1. indium dangling bond with two As neighbours and one O neighbour plus an added Cl atom, near an Al2O3/InAs(001) (In-terminated) interface, 0.5 Å deep in InAs, measured from interface 2, its cation-terminated (001) bottom face adjoining Al2O3: HSE06 (remark: one site in one model; shallow levels aren't counted; a lower structure may be missing; includes a wider rearrangement of the stack) thermodynamically stable charge state for all Fermi levels in the InAs gap 0.00 e